Compound & Space group & Case & Theory & Remark & Surface energy per unit area [J m-2] \\
\hline
ordered CdCr$_2$Te$_{0.5}$S$_{3.5}$(01$\bar{1}$5) & No. 160 & - & DFT (r2SCAN) & may be polar & 0.8 \\
Mn6TeO12 & R-3 & (11-20) surface & DFT (r2SCAN) & - & 0.7 \\
La$_2$HfO$_5$(011) & No. 36 & - & DFT (r2SCAN) & - & 1.2 \\
K$_3$(TeO$_3$)I(10$\bar{1}$0) & No. 143 & - & DFT (r2SCAN) & perhaps lowered by a distortion & 0.2 \\